{"formula": "Mg4MnO5", "sg": "R-3m, #166", "xc": "r2SCAN+U", "energy of formation [eV per atom]": -2.8}
{"formula": "hexagonal potassium hexafluoromanganate(IV)", "xc": "r2SCAN+U", "remark": "the magnetic order is undecided", "largest atomic moment [μB]": 2.50, "magnetisation [T]": 0.27, "lead of parallel spins over the best other order [meV per magnetic atom]": 0.0}